B2 PdAl (Pm-3m), +0.5% uniaxial strain along [111]; HISS; V/N 14.2 Å3/atom